First-principles data

rearranged, initially bare m-HfO<sub>2</sub>(001) slab with O replaced at an areal density of 5.7 nm⁻² by 2 Cl per O, lateral cell area of 1.05 nm²; r2SCAN+rVV10 (remark: a rebuilt layer, which a real surface needn't reach); mean Bader charge before the modification (surface Hf bonded to 2 Cl of the added atoms): 2.66 e; mean Bader charge after the modification (surface Hf bonded to 2 Cl of the added atoms): 2.66 e; mean length of the intact back bonds to O before the modification (surface Hf bonded to 2 Cl of the added atoms): 2.114 Å; mean length of the intact back bonds to O after the modification (surface Hf bonded to 2 Cl of the added atoms): 2.061 Å
restructured amorphous InGaZnO<sub>4</sub> bearing OH groups, of which 5.2 per nm² have been replaced with bromine, lateral cell area of 1.16 nm²; r2SCAN+rVV10 (remark: a rebuilt layer, which a real surface needn't reach; one patch of a glass that a learned potential made); mean Bader charge before the modification (surface Ga bonded to 1 Br of the added atoms): 1.94 e; mean Bader charge after the modification (surface Ga bonded to 1 Br of the added atoms): 1.82 e; mean length of the intact back bonds to O before the modification (surface Ga bonded to 1 Br of the added atoms): 1.901 Å; mean length of the intact back bonds to O after the modification (surface Ga bonded to 1 Br of the added atoms): 1.874 Å